Compound	Space group	System	Method	Remark	Result
zinc blende ZnO with Ca on 25% of the cation sites	-	stress-free, one quasi-random Zn36Ca12O48 cell	PBEsol	not checked against measurements	energy relative to the wurtzite phase 40.2 meV per formula unit
4H-SiC	P63mc	interstitial H, 4H polytype, charge -1, C3v symmetry, local vibrational mode: the 2nd highest of 2, 2-fold degenerate	PBEsol at r²SCAN's lattice	-	harmonic wavenumber (96-site cell, one k-point) 1410 cm-1
HfF4 + SiH2Cl2 → Hf(SiHCl2)F3 + HF silylation transition state in the gas phase	-	singlet reaction channel	ωB97X-D3(BJ)	-	Hf-F distance (breaking bond) 2.25 Å; Hf-F Mayer bond order (breaking bond) 0.34; H-Si distance (breaking bond) 2.00 Å; H-Si Mayer bond order (breaking bond) 0.29; Hf-Si distance (forming bond) 2.87 Å; Hf-Si Mayer bond order (forming bond) 0.40
antiparallel bilayer of H-MoTe2 sliding from AbA BaB to AbA CbC stacking	-	stacking sequence read from the bottom up, capital letters denote anions	LDA	not checked against measurements	lattice constant (fixed at the lone layer's) 3.465 Å; sliding barrier (out of AbA BaB stacking) 63.35 meV per unit cell; sliding barrier per area (out of AbA BaB stacking) 6.094 meV/Å²; sliding barrier (out of AbA CbC stacking) 1.66 meV per unit cell; peak interlayer shear stress (out of AbA BaB stacking) 1105 MPa
a-InGaZnO (In:Ga:Zn = 1:4:1)	-	12 In atoms, melt-quench model no. 1, without defects	LAK on r²SCAN geometries	such values missed their lab check, which had only other elements; a learned potential made the glass	mean size of the quadrupole coupling C_Q of ¹¹⁵In (over all) 219 MHz; mean size of the quadrupole coupling C_Q of ¹¹⁵In (over the 7 bonded to 5 O) 224 MHz; mean size of the quadrupole coupling C_Q of ¹¹⁵In (over the 5 bonded to 6 O) 213 MHz
H-occupied O vacancy in amorphous Ga-Zn oxide with Ga:Zn = 1:5	-	average over sites, Fermi energy at the conduction band bottom, with respect to ½O2 and ½H2	DD-PBE0	a learned potential made the glass; not checked against measurements; some of its traps are shallow in r2SCAN, and may ionise in a larger cell	formation energy (charge -1) 3.95 eV
gaseous RuBr2(CO)3⁺	-	cation of: dibromotricarbonylruthenium	ωB97M-V//ωB97X-D3(BJ)	-	ground-state spin multiplicity 2
gas-phase dissociative ionization e⁻ + SnMe3(SiMe3) → SnMe3⁺ + SiMe3 + 2 e⁻	-	-	PBE0-D3(BJ)//ωB97X-D3(BJ)	not checked against measurements	thermochemical threshold energy at 0 K 9.16 eV
single Mo adatom on a free-standing pristine 1H-MoS2 monolayer	-	TS for passing through the sheet	r²SCAN+rVV10	the saddle is unconfirmed	distance from the sheet's mid-plane 0.02 Å; Bader charge of Mo 1.09 e; Hirshfeld moment of Mo 0.04 μB; net spin moment 2 μB; shortest Mo-Mo distance 2.39 Å; shortest Mo-S distance 2.40 Å
α-alumina	-	O-O pair (O_i–O_i), charge +1, spin 1/2, about C1 symmetry, nucleus: O with 1 O at 1.39 Å and 2 Al at 1.79 to 1.84 Å, part of the defect, 3.36 Å from the atom with the most spin	r²SCAN on HSE06 geometries	-	quadrupole coupling eQVzz/h of ¹⁷O -18.8 MHz; net spin on the atom (in its Voronoi cell) 0.015 electrons
*CH2 → *CH + *H over Ir(211)	-	-	rev-vdW-DF2	not checked against measurements	reaction energy (each species adsorbed separately) -0.40 eV
an extra Zn atom in silicon-rich hydrogenated amorphous silicon nitride (SiN:H) with 13% H	-	charge 0, mean over cells' lowest sites	r2SCAN	this method missed its lab check; the glass is a bond-switching model	distance from Zn to its nearest atom 1.50 Å